1. ferroelectric orthorhombic phase of HfO<sub>2</sub> with 25% Zr on cation sites, the dopants filling neighbouring cation layers perpendicular to [100] one after another, stress-free, Hf24Zr8O64 cell, uniform polarization reversal through the tetragonal structure: LDA (remark: not checked against measurements) polarisation switching barrier 67.3 meV per formula unit, ΔE between final and initial polarization states, E<sub>final</sub> − E<sub>initial</sub>, with dopants kept on their original sites 0.0 meV per formula unit, P<sub>s</sub> = ΔP/2 along the c axis 56.8 μC cm⁻²
2. amorphous In-Ga-Zn-O (In:Ga:Zn = 10:1:1), In atom (bonded to 6 O; 2.85 Å from the defect) at interstitial H (charge -1; as H on metal; nearest metals In at 1.8 Å, In at 2.1 Å, In at 2.8 Å, In at 2.8 Å and In at 2.8 Å): HSE06 on r2SCAN geometries (remark: such values missed their lab check, which had only other elements; a learned potential made the glass; usually not the lowest form at this charge) ¹¹⁵In NMR quadrupolar coupling parameter C_Q -185 MHz
3. amorphous In-Ga-Zn oxide (In:Ga:Zn = 2:1:2), O atom (bonded to 2 In and 2 Zn; 3.06 Å from the defect) at an O vacancy holding one H (charge -1; as H on metal; the missing O was bonded to 3 In; nearest metals In at 2.1 Å, In at 2.1 Å, In at 2.2 Å, Ga at 3.3 Å and In at 3.3 Å): LAK on r2SCAN geometries (remark: such values missed their lab check; a learned potential made the glass; metals trap two of the electrons, and in HSE06 such forms are almost never as stable as charge +1) oxygen-17 quadrupolar coupling C_Q -1.69 MHz
4. Si DB with three O nearest neighbours near the Si(111)/SiO<sub>2</sub> interface (model #2), 1.2 Å into the amorphous SiO2 from interface 1: HSE (remark: one site in one model; shallow levels aren't counted) q(E<sub>F</sub> = E<sub>VBM</sub>), Si 1 e, stable charge state at the Si CBM 0.00 e
5. titanium in P6<sub>3</sub>/mmc, hexagonal, Ge substituting for Ti at the I2 intrinsic stacking fault on (0001): PBEsol on r2SCAN geometries (remark: not checked against measurements) ΔE<sub>seg</sub> (site adjacent to the fault plane, nearest position, negative = segregation favored) -0.313 eV
6. vanadium pentafluoride in Pnma, orthorhombic: rev-vdW-DF2 (remark: has imaginary modes) d<sub>min</sub>(F-F) 2.447 angstrom, closest F-V contact 1.714 angstrom
7. perovskite (CaTiO<sub>3</sub>)_8 cell with 2 H inserted interstitially and 1 of the Ca sites left empty, lowest arrangement found, stress-free, space group P1: r2SCAN+rVV10 (remark: not checked against measurements) mean bond distance around Ca 2.453 angstrom, shortest nearest-neighbour bond length at Ca sites 2.299 angstrom, Ca-site ECoN 7.6, greatest distance of any Ca atom from its ideal site 0.37 angstrom, mean bond distance around Ti 1.941 angstrom, shortest nearest-neighbour bond length at Ti sites 1.832 angstrom
8. SiHN(C(CH3)(NCH3))(CH3) adsorbed on Ru/Si-terminated CsCl-type RuSi(110): rev-vdW-DF2 shortest interfacial N–Si bond, adsorbate N to surface Si 1.90 angstrom, shortest interfacial Si–Ru bond, adsorbate Si to surface Ru 2.35 angstrom, d<sub>min</sub>(Si_ads-Si_surf) 2.81 angstrom, largest C-N bond length inside the adsorbate 1.47 angstrom, d(C–C) in the adsorbate 1.50 angstrom, d(N–Si) in the adsorbate 1.86 angstrom
9. Al in Fm-3m, Ti-B pair (Ti on Al's site and interstitial B), 108-site supercell, 2.18 Å apart, sharing 4 host neighbours, B beside 5 Al: r²SCAN change in relaxation volume upon pair formation -0.1 Å³, largest shift in position of any host atom 0.26 angstrom, q<sub>Bader</sub>(Ti) 1.03 e, closest Ti-Al contact 2.82 angstrom, distance of the titanium atom from its nominal lattice position 0.02 angstrom, q<sub>Bader</sub>(B) -3.33 e
10. the reaction CH3CH* → CH3* + CH* on Al-terminated Al3Ti(110): harmonic transition-state theory on optB88-vdW//rev-vdW-DF2 (remark: the same calculation in rev-vdW-DF2 missed its lab check on barriers) log10(k<sub>f</sub>/s⁻¹) at 200 °C -0.5, log10(k<sub>f</sub>/s⁻¹) at 300 °C 1.9, log10(k<sub>f</sub>/s⁻¹) at 400 °C 3.6, log10 of the reverse rate constant in s⁻¹ at 300 °C, per site at unit coverages 1.2
11. reaction Co(NO)* → Co* + NO* on Co/Si-terminated CoSi(100) precovered with 15.4 Si per nm², 1.17 nm² cell: optB88-vdW//rev-vdW-DF2 (remark: the same calculation in rev-vdW-DF2 missed its lab check on clean surfaces' barriers; the surface itself rearranges; the layer rearranges into a higher form than its reference, and a lower one may exist; the program warned about an electronic state) E<sub>a</sub>,rev (from separately adsorbed products) 1.83 eV
12. gaseous Hf(NH2)2(NMe2)2, name: diamidobis(dimethylamido)hafnium: ωB97M-V//ωB97X-D3(BJ) N 2p contribution to the hole orbital after ionisation without geometry relaxation 72 %, H 1s contribution to the hole orbital after ionisation without geometry relaxation 17 %, Hf 5d contribution to the hole orbital after ionisation without geometry relaxation 6 %, RMS radius of the vertically ionized orbital 1.7 angstrom
13. NiAl in Pm-3m, S on Al's site: r²SCAN (remark: another form has nearly the same energy) relaxation volume V<sub>rel</sub> calculated with a supercell of 216 lattice sites 0.9 Å³, shortest defect–Ni distance 2.43 angstrom, Bader charge of the S defect atom -0.77 e
14. H interstitial in 4:1:1 (In:Ga:Zn) amorphous In-Ga-Zn oxide, mean over sites: HSE06 + transition-state theory with r2SCAN prefactors (remark: a learned potential made the glass; not checked against measurements; in r2SCAN it would probably ionise first at some sites) log10(rate/s⁻¹) at T = 100 °C, metal-bound H hopping to another metal by the lowest-barrier path, charge -1 1.5, log10(rate/s⁻¹) at T = 250 °C, metal-bound H hopping to another metal by the lowest-barrier path, charge -1 4.8, log10(rate/s⁻¹) at T = 400 °C, metal-bound H hopping to another metal by the lowest-barrier path, charge -1 6.7
15. the gas-phase dissociative ionization e⁻ + SbHMe → SbH + CH3⁺ + 2 e⁻: B2GP-PLYP-D3(BJ)//ωB97X-D3(BJ) (remark: not checked against measurements) E<sub>th</sub> (thermochemical, 0 K) 11.92 eV
16. clean MgO(100), surface O atom (bonded to 5 Mg, and to Si of the adsorbate; 0.1 Å above the adsorbate-free surface's top heavy atom) beside intact adsorbed trisilylamine, coverage 0.71 per nm²: r2SCAN ΔSCF on r2SCAN+rVV10 geometries (remark: its lab check passed, but had no case like this; at best metastable, as a reacted form is lower) O 1s core ionization energy (relative to the vacuum level of the surface with no adsorbate, calibrated using one experimental peak) 535.52 eV, ΔE<sub>B</sub>(O 1s) relative to the substrate line 1.65 eV, initial-state contribution to the O 1s core-level shift relative to the substrate peak 1.63 eV, ΔBE_final(O 1s) vs. substrate peak 0.02 eV
17. gaseous ZnHBr, name: bromohydridozinc: CCSD(T)//ωB97X-D3(BJ) (remark: not checked against measurements) vertical ionization energy 10.69 eV, adiabatic ionisation energy 10.53 eV, AEA 0.31 eV, vertical detachment energy of the anion 1.41 eV
18. low-density a-InGaZnO<sub>4</sub> model with ρ = 5.24 g·cm⁻³, O atom (bonded to 2 Ga and 1 Zn; 2.64 Å from the defect) at interstitial H (charge -1; as a hydroxyl; nearest metals Zn at 2.5 Å, Ga at 2.7 Å, In at 2.9 Å, Ga at 3.3 Å and Ga at 3.6 Å): r²SCAN (remark: not checked against measurements; a learned potential made the glass; metals trap two of the electrons, and in HSE06 such forms are almost never as stable as charge +1; includes a lasting rearrangement of the glass; without the cell's charged background, about 0.2 eV higher per unit of positive charge; with the core hole its sign may differ) initial-state O 1s core-level binding energy shift relative to the O average in the defect-free film -0.01 eV, initial-state O 1s core-level binding energy shift relative to the same atom in the defect-free structure -0.06 eV
19. bare AlN(10-10), O atom (bonded to H and O, and to Al of the surface) of intact adsorbed H2O2, coverage 1.08 per nm²: HSE06 ΔSCF on r2SCAN+rVV10 geometries (remark: not checked against measurements; at best metastable, as a reacted form is lower; less sure, as electrons probably drifted into a level that the hole pulls down) ΔBE(O 1s) vs. O bonded to H and O in H<sub>2</sub>O<sub>2</sub>(g) -0.94 eV
20. lanthanum-doped wurtzite AlN (16.7% of cation sites), (0001) film at -2% biaxial strain, one quasi-random Al40La8N48 cell: GGA-PBEsol (remark: not checked against measurements) static dielectric constant in the c-plane, strain-clamped 11.73, ε<sub>33</sub>^S (static) 13.84
21. amorphous Ta<sub>2</sub>O<sub>5</sub> surface bearing 4.7 OH groups per nm², reaction O-H* + Ru(EtCp)(dmpd) → O-Ru(dmpd)* + EtCpH (Ru(EtCp)(dmpd) = (2,4-dimethylpentadienyl)(ethylcyclopentadienyl)ruthenium), 1.27 nm² cell: r2SCAN+rVV10 (remark: not checked against measurements; one patch of a glass that a learned potential made; the slab has a lower form) reaction energy with the products still adsorbed, referenced to the separated reactants -0.79 eV, net reaction energy with reactants and products at infinite separation 1.26 eV, desorption energy of the gaseous by-product 2.04 eV
22. 4H-SiC in P63mc, B on Si's site next to a vacancy of C, 4H polytype, charge 0, spin 1/2, on the hexagonal site of C and the quasi-cubic site of Si, about Cs symmetry, nucleus: Si with 4 C at 1.88 Å, 3.04 Å from the atom with the most spin: PBEsol on HSE06 geometries N↑ − N↓ in the atom's Voronoi cell 0.019 electrons
23. IrCuB in Fdd2, r2SCAN structure, axes c < a < b: r2SCAN + SOC ⟨v<sub>F</sub>⟩ 4.39 ×10⁵ m/s
24. La_Hf–V_O pair at the 180° domain wall lying in the (010) plane of the polar o-phase (Pca2₁) of HfO<sub>2</sub>, with the tetragonal pattern reversed and the polar layers in register, which is locally Pbca, charge +1, defect at (0, 0, 0) and (-0.25, -0.25, 0.25) of the non-polar parent's cell, 3-fold O site, one defect per 53 Å² of wall, wall moving with oxygen crossing the cation plane: r2SCAN on r2SCAN+rVV10 geometries (remark: not checked against measurements; uncorrected for its images' field, which can attract the wall) energy barrier for the DW to step through the point defect, easy direction of motion 0.533 eV, ΔE‡ of the domain-wall step through the defect, harder direction 0.600 eV, maximum cumulative energy rise as the domain wall passes the defect, easier direction 1.097 eV, highest overall energy barrier for domain-wall motion past the defect in the harder direction 1.131 eV